Simulation summary

formula, space group, system, theory, remark, result
CoPd₃Si₄, Pm, "Al_Co, 1 out of 4", DFT (r2SCAN), -, substitution energy 1.70 eV
Ge3Si6C, R3m, "(11-20) surface, 5.6 Å film", DFT (r2SCAN), "doubtful: the cells may differ in a second way, such as a distortion that only some of them made, so their differences needn't come from the stated change", work function 5.02 eV
RhSn, P-3m1, "Co substituting for Rh, 1 in 18", DFT (LDA), doubtful: it includes the strain energy of another functional's geometry, substitution energy 0.79 eV
LaPdAuGe₂, -, "slab model of the (100) surface, roughly 9 angstroms thick, using the ordered phase's crystallographic axes, outermost gold atoms replaced by copper", DFT (PBEsol), -, mean distance to the nearest neighbour 2.609 Å; height between the outermost atoms 6.792 Å; distance from a replaced site to the nearest atom of the rest of the film 2.458 Å
cubic Laves phase NbCr₂, -, "In_Cr, 1 out of 16", r²SCAN+rVV10, -, density of states within about 0.4 eV of the Fermi level 0.894 states/eV per atom
Sc₂RhZn (110) surface, Fm-3m, 4.6-Å-thick slab, DFT (r2SCAN), -, density of states within about 0.2 eV of the Fermi level 1.005 states/eV per atom
ScPdSi, Pnma, "(001) surface, 14.9 Å film", DFT (r2SCAN), -, work function 3.34 eV
TiMoC (11-20) surface, R3m, 9.1-Å-thick slab, PBEsol+DMFT, -, largest lasting moment of a d shell in the paramagnet 0.177 μB; largest instantaneous moment of a d shell 1.762 μB; mass enhancement of the quasiparticles 1.130
Y2CuAs2, P63/mmc, "(11-20) surface, 6.1 Å film", DFT (r2SCAN), -, density of states within about 0.2 eV of the Fermi level 0.443 states/eV per atom
YIrPtSi₂ (100) surface, P4/nmm, 10.2-Å-thick slab, DFT (r2SCAN), -, density of states within about 0.2 eV of the Fermi level 0.425 states/eV per atom
Ti₂NbRu₆Al₃ (10-10) surface, P-3m1, 11.1-Å-thick slab, hybrid DFT (HSE06), doubtful: it includes the strain energy of another functional's geometry, surface energy 2.86 J/m²
CdCl₂ (cadmium chloride), R-3m, "ultrathin sheet, 1 layer thick", PBEsol+D3(BJ), -, electron affinity 3.96 eV
C49 zirconium disilicide, -, "Sc_Zr, dopant: Sc, 10%", DFT (PBEsol), -, density of states within about 0.4 eV of the Fermi level 0.230 states/eV per atom
Ti2W, P21/m, "(010) surface, 11.2 Å film", r²SCAN+SOC, -, calculated band gap 0.00 eV
AgGaSTe, I2₁2₁2₁, -, DFT (r2SCAN), -, formation energy -0.45 eV per atom
Zr₄Co₇Ge₆, Im-3m, "Ag_Zr, 1 out of 8", vdW-DF2, doubtful: it includes the strain energy of another functional's geometry, substitution energy 2.75 eV